Calculated properties

DFT (r2SCAN) predicts that an O atom (bonded to 1 In and 2 Ga; 3.48 Å from the defect) (the higher in shift of 2 such) at an O vacancy (charge 0; the missing O was bonded to 3 Ga; nearest metals Ga at 1.6 Å, Ga at 2.0 Å, Ga at 2.1 Å, In at 3.3 Å and Ga at 3.4 Å) in amorphous In-Ga-O with In:Ga = 1:2 (remark: not checked against measurements; a learned potential made the glass; includes a lasting rearrangement of the glass; with the core hole its sign may differ) has an initial-state O 1s core-level binding energy shift relative to the O average in the defect-free film of 0.03 eV and a ΔE$_{B}$(O 1s, initial state) with respect to the same site in the defect-free cell of 0.23 eV.
LAK on r2SCAN+rVV10 geometries predicts that γ-InSe (R3m) with Cl on 6.25% of the Se sites (1.1×10²¹ cm⁻³) (bulk layered crystal, periodic array of neutral dopants, site beside 3 In (in its layer's upper half, along z), at the undoped r2SCAN+rVV10 lattice, no spin-orbit coupling) (remark: not checked against measurements; one dopant per cell can't show mixed charge states) has a ratio of free-electron concentration to dopant concentration of 1.
DFT (r2SCAN) predicts that a Ga atom (bonded to 4 O; 3.74 Å from the defect) at interstitial H (charge -1; as a hydroxyl; nearest metals In at 2.5 Å, In at 2.5 Å, In at 2.6 Å, In at 2.8 Å and In at 3.2 Å) in amorphous In-Ga oxide (In:Ga = 3:1) (remark: not checked against measurements; a learned potential made the glass; metals trap two of the electrons, and in HSE06 such forms are almost never as stable as charge +1; includes a lasting rearrangement of the glass; without the cell's charged background, about 0.2 eV higher per unit of positive charge; with the core hole its sign may differ) has an initial-state Ga 1s core-level binding energy shift relative to the Ga average in the defect-free film of -0.17 eV and a ΔE$_{B}$(Ga 1s, initial state) with respect to the same site in the defect-free cell of 0.21 eV.
DD-RSH-CAM gives lithium at the scandium position in monoclinic ordered Sc$_{0.125}$Al$_{0.875}$N in Cm, no. 8 (an ordered alloy) a nearest-neighbor Li-N distance (charge state 0) of 1.90 Å, a Li displacement from the ideal lattice site, charge state 0 of 0.11 Å, a nearest-neighbor Li-N distance (charge state -1) of 1.93 Å, a Li displacement from the ideal lattice site, charge state -1 of 0.16 Å, a nearest-neighbor Li-N distance (charge state -2) of 2.00 Å and a Li displacement from the ideal lattice site, charge state -2 of 0.05 Å.
r2SCAN ΔSCF on r2SCAN+rVV10 geometries gives a C atom (in C3H9Si; bonded to 3 H and Si; one of 3 alike) of reacted SiMe3Cl (split into C3H9Si (on O) and Cl (on Zr)) on hydroxylated monoclinic ZrO$_{2}$(001) surface (7.5 bridging OH/nm²) (coverage 0.93 per nm²) (remark: not checked against measurements; other products may be lower) a ΔBE(C 1s) vs. C bonded to 3 H and 1 Si in Me3SiCl(g) of -1.38 eV, a C 1s ΔE$_{i}$, initial-state part, relative to C bonded to 3 H and Si in gaseous TMCS of -0.16 eV and a ΔE$_{FS}$, final-state part of the C 1s CLS referenced to C bound to 3 H and Si in gaseous (CH3)3SiCl of -1.22 eV.
rev-vdW-DF2 predicts that NH$_{3}$* on CH$_{2}$CHCH$_{2}$-precovered Mo(321), 2.7 CH$_{2}$CHCH$_{2}$ nm⁻² (1.11 nm² cell) has a net Bader charge of the adsorbate of 0.02 e, a change in work function due to adsorption of -0.16 eV and a wavenumber of the stiffest harmonic adsorbate mode of 3426 1/cm.
r2SCAN+rVV10 predicts that one Ne atom in a-SnO$_{2}$ (at one cell's lowest site, centred 2.38 Å from the nearest atom of the undisturbed glass, closest contact Ne to O 2.49 Å) (remark: not checked against measurements; a learned potential made the glass) has an E$_{sol}$ (vs. free gas, < 0 if bound) of 0.15 eV and a ZPE correction to E$_{sol}$ of 0.03 eV.
r2SCAN-D4/SMD//B3LYP-D4 predicts that the aqueous oxidation of the Si-Si bond of Si(OH)3-SiH2BH3⁻ (a cluster model of boron-doped silicon) by HO2⁻ (3 further explicit waters, etchant at 1 mol/L, multistep oxidation) (remark: this method missed its lab check; continuum solvation is poor at so high a charge) has a G$_{rel}$ of the reactant complex (RC) at 25 °C, with the infinitely separated reactants set to zero of -3.6 kJ mol⁻¹, a G$_{rel}$ of the 1st TS (forming Si–O bond, 25 °C, zero at separated reactants) of 50.2 kJ mol⁻¹, a Gibbs free energy change for forming the intermediate adduct from the separated reactants at 25 °C of 20.0 kJ mol⁻¹, a Gibbs free energy of TS2 (Si–O formation, Si–Si and O–O cleavage, H transfer) relative to the separated reactants at 25 °C of 10.3 kJ mol⁻¹ and a relative free energy of the product complex (PC) at 25 °C, with the sum of the isolated reactants set to zero of -542.9 kJ mol⁻¹.
optB88-vdW//rev-vdW-DF2 predicts that the reaction Si3H8* → SiH3SiH2SiH2* + H* on Si-terminated C54-TiSi2(111) precovered with 8.8 Br per nm² (1.36 nm² cell) (remark: the same calculation in rev-vdW-DF2 missed its lab check on clean surfaces' barriers; the layer has a lower arrangement that the search missed; the surface itself rearranges; counts from the reactant's rearranged layer; the top may be too high, as its layer is in a higher form than the reactant's; the search may have missed a lower arrangement of the layer; may include a further rebuilding of the surface; the layer is metastable; it binds differently on the clean surface) has a change in transition-state energy from the clean surface, with both energies relative to the gas of 2.31 eV.
DFT (r2SCAN) gives the V_SiH_4 complex near the SiO$_{2}$/Si(001) interface (model 2) (2.7 Å into the Si from interface 1) (remark: one site in one model; includes a wider rearrangement of the stack; not checked against measurements) an E$_{B}$ (positive = exothermic binding) from 4 atomic H, same charge 0 on both sides of the reaction of 11.11 eV, a binding energy vs. 4 free H atoms (bound if > 0), Fermi energy at the valence-band maximum of Si of 11.11 eV, an E$_{b}$(4 H), free-atom reference, positive if bound, E$_{F}$ = E$_{VBM}$ + E$_{g}$/2 of Si of 11.10 eV and a binding energy vs. 4 free H atoms (bound if > 0), Fermi energy at the conduction-band minimum of Si of 10.72 eV.
r2SCAN molecular dynamics predicts that the recoil ejection of AlF from the surface of clean Al(100) + 9.4 F/nm² (kick along the outward normal to the group AlF as a whole, which has 4 Al-F bonds to the surface and whose Al lies 2.09 Å below the highest atom, 1.27 nm² cell at 0 K, one trajectory after a recoil of 10.63 eV, the departing fragment being the kicked atoms with any ligands that hung on them, less any that have broken away) (remark: may be off, as the trajectory didn't conserve energy well) has a height of the departing fragment above its starting position at 93.62 fs of 3.52 Å, a height of the departing fragment above its starting position at 117.09 fs of 4.02 Å, a height of the departing fragment above its starting position at 146.97 fs of 4.53 Å, a height of the departing fragment above its starting position at 177.29 fs of 5.03 Å, a height of the departing fragment above its starting position at 209.41 fs of 5.52 Å and a height of the departing fragment above its starting position at 268.2 fs of 6.01 Å.
r2SCAN ΔSCF gives Si on C's site next to vanadium (V, which isn't a vacancy) on Si's site in 4H-SiC in P63mc (4H polytype, charge +1, on the C site with 4 Si at 1.89 Å and the Si site with 4 C at 1.88 to 1.89 Å, atom: V with 4 C at 1.91 to 2.37 Å and 4 Si at 2.29 to 2.63 Å, part of the defect) (remark: such values missed their lab check, which had only other elements) an initial-state term of the V 2p core-level shift with respect to vanadium (V, not a vacancy) on an Si site at charge +1 of -0.77 eV.
DFT (r2SCAN) gives Cr at the Cu(111)/TaN(0001) coincidence interface with Ta-terminated WC-type TaN (most stable site, one solute atom per 0.66 nm², matched at 4:3 surface cells, rotated by 30°, TaN strained by -0.6% and -0.6%) (remark: an idealized interface, with no sites tried inside the TaN) a r$_{min}$(Cr–Cu) measured from the solute of 2.41 Å, a r$_{min}$(Cr–Ta) measured from the solute of 2.56 Å, an atoms-in-molecules (AIM) charge of the Cr solute atom of 0.57 e, a magnetic moment of the Cr solute (Hirshfeld) of 3.11 μB and a Voronoi atomic volume of segregated Cr of 13.1 Å^3.
DFT-LDA gives the Co-decorated Σ5(001) twist GB in fcc-Cu (substituting for Cu, 3.13 solute atoms per nm²) a moment on the Co solute atom of 1.37 μB.
CCSD(T)//ωB97X-D3(BJ) gives the gas-phase dissociative electron attachment e⁻ + SiCl3(OiPr) → SiCl2(OiPr)⁻ + Cl (remark: not checked against measurements) a thermodynamic threshold (T = 0 K) of 2.25 eV.
LAK with a full core hole on r2SCAN geometries gives an O atom (neighbours Ga at 1.93 Å (which has 5 O), Zn at 1.98 Å (4 O), In at 2.25 Å (5 O), In at 2.37 Å (5 O); 2.55 Å from the defect) at an O vacancy (charge 0; the missing O was bonded to 1 In, 1 Ga and 1 Zn; nearest metals Ga at 1.4 Å, In at 1.8 Å, Zn at 2.0 Å, In at 3.6 Å and In at 3.8 Å) in amorphous InGaZnO_x (In/Ga/Zn molar ratio 2/1/1) (remark: such values missed their lab check; a learned potential made the glass) an E$_{onset}$(with defect) − E$_{onset}$(without defect) for the same atom's O K-edge absorption of -0.20 eV and an O K-edge XANES centroid shift (same atom, with defect minus without) of -0.02 eV.
DFT (r2SCAN) gives SiGe (F-43m) with V on 1.56% of the Ge sites (3.7×10²⁰ cm⁻³) (ordered alloy, periodic array of neutral dopants, at the undoped r2SCAN lattice, no spin-orbit coupling) (remark: not checked against measurements) a total magnetic moment per dopant of 2.3 μB, a V local moment of 1.91 μB and a mag. moment on the atoms bonded to V of -0.11 μB.
RPBE//rev-vdW-DF2 gives NiHCl(ads) on Ni$_{2}$Al$_{3}$(10$\bar{1}$1) with Al termination (remark: the same calculation in rev-vdW-DF2 missed its lab check) a reaction energy for formation from Ni(s) and HCl(g) of -2.36 eV.
rev-vdW-DF2 gives the reaction Hf(CH3O)(MeCp)2N* → Hf(MeCp)2N* + CH3O* on Hf/N-terminated HfN(100) a d(Hf–O) at the transition state for the bond being cleaved of 3.37 Å, a TS imaginary mode frequency with a frozen slab (absolute value) of 81 1/cm, a total net Bader charge of the adsorbed species in the TS geometry of -1.47 e and a ΔE$_{ZPE}$‡ for the forward reaction of -0.04 eV.
r2SCAN+rVV10 predicts that polar orthorhombic (Pca21) HfO2 with Sc on 3.12% of the cation sites and P on 3.12% of the cation sites (stress-free, one quasi-random Hf30ScPO64 cell, uniform polarization reversal through the tetragonal structure) (remark: this method missed its lab check; the tetragonal structure is distorted; real films switch at far lower fields) has an intrinsic coercive field from the maximum slope of the switching path, forward of 50.6 MV/cm and an intrinsic coercive field from the maximum slope of the switching path, backward of 28.4 MV/cm.
DFT (r2SCAN) gives an O atom (bonded to 2 Ga and 1 Zn; 3.03 Å from the defect) at interstitial H (charge +1; as a hydroxyl; nearest metals Ga at 2.4 Å, Zn at 2.5 Å, Zn at 2.5 Å, Ga at 2.6 Å and Ga at 2.8 Å) in amorphous Ga-Zn-O with Ga:Zn = 5:1 (remark: not checked against measurements; a learned potential made the glass; without the cell's charged background, about 0.2 eV higher per unit of positive charge; with the core hole its sign may differ) an initial-state O 1s core-level binding energy shift relative to the O average in the defect-free film of 0.30 eV and a ΔE$_{B}$(O 1s, initial state) with respect to the same site in the defect-free cell of 0.10 eV.
RPBE//rev-vdW-DF2 gives the reaction NiCp2(g) + CH3CH(CH3)OH(g) → Ni(s) + 2 CpH(g) + CH3C(CH3)O(g) (remark: this method missed its lab check, putting depositions too far uphill) a reaction energy without zero-point or thermal corrections of -0.36 eV, a Gibbs reaction energy at 200 °C, all gases at 1 bar each of -1.29 eV, a Gibbs reaction energy at 300 °C, all gases at 1 bar each of -1.46 eV and a Gibbs reaction energy at 400 °C, all gases at 1 bar each of -1.62 eV.
rev-vdW-DF2 gives AlI$_{3}$* → AlI$_{2}$* + I* on Al/Ni-terminated NiAl(110) with 8.5 preadsorbed CO per nm² (0.94 nm² cell) a d(Al–I) at the transition state for the bond being cleaved of 3.48 Å, a TS imaginary mode frequency with a frozen slab (absolute value) of 10 1/cm, a total net Bader charge of the adsorbed species in the TS geometry of 0.37 e and a ΔE$_{ZPE}$‡ for the forward reaction of 0.00 eV.
LC-ωPBE-D3(BJ)/SMD//B3LYP-D4 gives In-O bond breaking by H$_{2}$PO$_{4}$⁻(aq) in In$_{2}$O$_{3}$ modeled as an In(OH)$_{2}$(H$_{2}$O)-OIn(OH)$_{2}$(H$_{2}$O) cluster (3 further explicit waters, etchant at 1 mol/L, an alternative to the lowest path found, a path on which the metal first binds the new group) (remark: this method missed its lab check; the metal has fewer neighbors than in many solids, so may react far more easily than its film; the metal may hold too few waters; ωB97M-V's barriers on metals are below measured ones; forms with a further bridge, which can be much lower, were left out) a maximum Gibbs energy rise from the reactants or any minimum to a later transition state at 25 °C of 53.8 kJ mol⁻¹.